DFT results

[PBEsol] Cu2P, (111) film, about 12 Å thick, with Ir for the outermost Cu: work function = 5.20 eV
[PBEsol+SOC] Rh2Pd3, (0001)-oriented film, about 11 Å thick ({111} on the underlying cubic axes): work function = 5.41 eV
[r2SCAN] AuAg (0001) (P-3m1, No. 164), 9.5 Å film (remark: doubtful): work function = 4.96 eV
[HSEsol] Sr2Fe2OSe2F2 (1 0 0) (I4/mmm, No. 139), 8.0 Å film (remark: doubtful: the run may have ended in a false, metastable or unconverged electronic or spin state): work function = 3.61 eV
[optPBE-vdW] AuZnGe (1 1 0) (F-43m, No. 216), 4.3 Å film: work function = 4.73 eV
[WC] FeCo5Ni2 (I4/mmm), (100) surface, 3.5 Å film: work function = 4.32 eV
[HSE06] PdAuIn (11-20) (R-3m, No. 166), 6.6 Å film: work function = 4.44 eV
[WC] Pb8Te, (001)-oriented film, about 10 Å thick, with Sn for the outermost Pb: work function = 4.18 eV
[HSE06] TiPtAu (1 1 0) (P4/nmm, No. 129), 9.5 Å film: work function = 4.79 eV
[r2SCAN+SOC] Ti2GaC (11-20) (R-3m, No. 166), 6.1 Å film: work function = 3.31 eV
[PBEsol] Cr2Hf2C3 (0 0 1) (C2/m, No. 12), 4.8 Å film: work function = 4.33 eV
[AM05] Ag5Se (P-62m), (10-10) surface, 17.5 Å film: work function = 4.90 eV
[HSE06] Ta5W4Ru, (110)-oriented film, about 9 Å thick, with Ni for the outermost Ru: work function = 4.85 eV
[r2SCAN+rVV10] Rh2Zn (0 0 1) (I4/mmm, No. 139), 10.9 Å film: work function = 5.18 eV
[HSE06] Au3AgZn4 (11-20) (R-3m, No. 166), 11.0 Å film: work function = 4.62 eV
[PBEsol] MgPt2In, (100)-oriented film, about 8 Å thick ({110} on the underlying tetragonal axes): work function = 4.25 eV
[r2SCAN] CsInBr3 (1 1 0) (P-1, No. 2), 8.4 Å film: work function = 4.86 eV
[r2SCAN+SOC] CaAu3Sn3 (P21/m), (010) surface, 4.7 Å film: work function = 3.23 eV
[PBEsol] Mg5Rh6Si (0 1 0) (Cmmm, No. 65), 19.3 Å film: work function = 4.13 eV
[HSEsol+SOC] SrLaAgIn (F-43m), (110) surface, 8.2 Å film: work function = 3.18 eV
[HSE06] ScZr3Ru4 (R-3m), (10-10) surface, 3.9 Å film: work function = 3.43 eV
[PBEsol] CuMoO4-III (1 0 0) (P-1, No. 2), 13.9 Å film (remark: not the ground state; doubtful): work function = 5.04 eV
[HISS] AuBi (0 0 1) (Fddd, No. 70), 11.6 Å film: work function = 4.67 eV
[vdW-DF2] Ti2Ta2Ru3Cu (11-20) (R3m, No. 160), 10.9 Å film: work function = 4.68 eV
[HSEsol] RuPt5 (P4/mmm), (110) surface, 7.7 Å film: work function = 5.72 eV
[PBEsol] CoNi2Al2, (001)-oriented film, about 7 Å thick (on the ordered crystal's own axes), with Ag for the outermost Ni: work function = 4.42 eV
[LDA] Mo2Ni (I4/mcm), (101) surface, 7.4 Å film: work function = 4.85 eV
[r2SCAN] Au3Sb2, (0001) film, about 8 Å thick, with Cu for the outermost Au: work function = 3.85 eV
[r2SCAN] Ag4Al3 (Cm), (010) surface, 7.4 Å film: work function = 4.12 eV
[r2SCAN+rVV10] CoNiCuAl2 (11-20) (P3m1, No. 156), 5.9 Å film: work function = 4.72 eV
[PBEsol] Au2Ag3 (0 1 0) (Immm, No. 71), 4.1 Å film (remark: doubtful): work function = 4.85 eV
[HSEsol] Pd (R-3m), (0001) surface, 6.8 Å film (remark: doubtful): work function = 5.43 eV; vs measured: Pd (fcc, Fm-3m): work function 5.12 eV